{"compound": "C2HN3", "space_group": "Cc", "method": "HSE06 hybrid DFT", "calculated Eg^dir [eV]": 5.38}
{"compound": "BaSSn2Te2", "space_group": "Imm2", "method": "HSE06 hybrid DFT", "calculated Eg^dir [eV]": 0.72}
{"compound": "Li5BiO5", "space_group": "C2/m", "method": "HSE06 hybrid DFT", "calculated Eg^dir [eV]": 3.56}
{"compound": "F2O3P4Si2", "space_group": "P2_1", "method": "r2SCAN+rVV10", "calculated Eg^dir [eV]": 1.16}